First-principles data

- hexagonal Ba₂AuNiSb₂ (P6̄m2): HSE06 (remark: without LO-TO splitting) highest-frequency Γ mode without LO–TO splitting 169 cm-1
- H-type La2Si2O7 (P-1), +0.75% uniaxial strain along [010]: PBEsol (remark: without LO-TO splitting) highest-frequency Γ mode without LO–TO splitting 1003 cm-1